Simulation summary

Q: What does PBEsol ΔSCF on HSE06 geometries give for a Hf atom (bonded to 6 O at 2.04 to 2.21 Å; 2.1 Å from the defect's centre; 4.0 Å into the orthorhombic Hf0.5Zr0.5O2 from the interface) at an O vacancy (charge 0; 4.5 Å into the orthorhombic Hf0.5Zr0.5O2 from the interface) in a stack of interface model of orthorhombic Hf0.5Zr0.5O2(100) on a-SiO2 (remark: atoms' shifts narrowly missed their lab check; one small model of the interface; the alloy is an ordered stand-in; the frozen core made Hf's shifts 21% too large in test molecules)?
A: The Hf 4f CLS referenced to the mean line inside the orthorhombic Hf0.5Zr0.5O2 without the defect is -0.52 eV, the initial-state ΔE_B of Hf 4f relative to the mean line in orthorhombic Hf0.5Zr0.5O2 without the defect is -0.13 eV and the final-state contribution to the Hf 4f core-level shift relative to the average line inside defect-free orthorhombic Hf0.5Zr0.5O2 is -0.39 eV.